DFT results

Calculations on WC-type vanadium mononitride with vdW-DF-cx yield a computed band gap of 0.00 eV. Experiment gives VN (NaCl type, Fm-3m) a band gap of 0 eV (a metal, no gap).